DFT results

| compound | symmetry | system | method | remark | substitution energy [eV] |
|---|---|---|---|---|---|
| Al8Zr3Y | P3m1, trigonal | Zr-site Na (Na_Zr) (next to 12 Al, 3 Y and 1 Zr), 1 in every 9 substituted | DFT (PBEsol) | - | 1.57 |
| 6H-ZnS | - | Zn-site As (As_Zn) (site 2 of 3), 1 in every 24 substituted | HSE06 hybrid DFT | doubtful: it includes the strain energy of another functional's geometry | 4.42 |
| WSrO4 | C2/c, monoclinic | Sr-site Ca (Ca_Sr), 1 in every 4 substituted | SCAN+rVV10 | doubtful: it includes the strain energy of another functional's geometry | 0.18 |
| AgAu3 | I4/mmm, tetragonal | Au-site Li (Li_Au) (site 1 of 2), 1 in every 24 substituted | HSE06 hybrid DFT | - | -1.01 |
| SrCsF3 | Pm-3m, cubic | F-site O (O_F), 1 in every 21 substituted | r2SCAN+D4 | doubtful: it includes the strain energy of another functional's geometry | 4.12 |
| Ni3Ta | Pm-3n, cubic | Ni-site Cu (Cu_Ni), 1 in every 24 substituted | HSE06 hybrid DFT | - | 0.09 |
| Ge3Si5 | I-42m | Ga substituting for Ge (site 1 of 2), 1 in 12 | PET-MAD-S 1.6 (machine-learned potential) | - | 0.16 |
| In3La5O | Fmmm, orthorhombic | In-site Zn (Zn_In) (9-fold site), 1 in every 12 substituted | r2SCAN meta-GGA | - | 0.91 |